crystal; space group; case; theory; work function φ [eV]
(11-20) NiSn surface; No. 194; spin-paired calculation; r²SCAN; 4.57
(015) Pd3Ag4 surface; No. 71; -; r²SCAN; 4.67
Nb2VC2; R-3m; (01-18) surface; r²SCAN; 3.73
(11-20) ThFe4Co surface; No. 187; -; r²SCAN; 3.81